DFT results

Crystal & Symmetry & Functional & Compression modulus [GPa] \\
\hline
TiNbB2 & Amm2 & DFT (r2SCAN) & 244 \\
HgCd7S16 & R-3 & r2SCAN+rVV10 & 70 \\
Na2TlW2Mo2O12 & Pmma & DFT (r2SCAN) & 219 \\
Hf2CO2 & P-3m1 & DFT (r2SCAN) & 243 \\
Hf2ZrN2 & R3m & DFT (r2SCAN) & 213 \\
CoAlO3 & R3c & DFT (r2SCAN) & 265 \\
Pb3GeTe3S & R3m & r2SCAN+rVV10 & 32 \\
TiMoC2 & P21/c & DFT (r2SCAN) & 292 \\
FePdP & Pnma & DFT (r2SCAN) & 155 \\
La4Ag3AuTe8 & P1 & DFT (r2SCAN) & 43 \\
LaSmGd2Cu2TiO10 & P21 & r2SCAN+U & 141 \\
LiTi4C3ON & R3m & DFT (r2SCAN) & 183 \\
Ge3SiS8 & P-42m & r2SCAN+rVV10 & 35 \\
MgZnTe2 & P3m1 & r2SCAN+rVV10 & 44 \\
Be3N2 & P63/mmc & r2SCAN+rVV10 & 224 \\
Sr3YO4 & C2/m & r2SCAN+rVV10 & 111 \\
HfTa4C4 & I4/m & DFT (r2SCAN) & 262 \\
TiNb6V4O14 & C2/c & r2SCAN+U & 187 \\
HfSnO4 & P21212 & DFT (r2SCAN) & 190 \\
Rb2Ba4Sn7Sb2O24 & P-1 & DFT (r2SCAN) & 85 \\
Ta11CoSi4 & P-1 & DFT (r2SCAN) & 209 \\
Na2PbNiO4 & C2/m & r2SCAN+U & 111 \\
Cr2IrB6 & Cmcm & DFT (r2SCAN) & 300 \\
Mg(BF4)2 (magnesium fluoroborate) & P-3m1 & DFT (r2SCAN) & 29 \\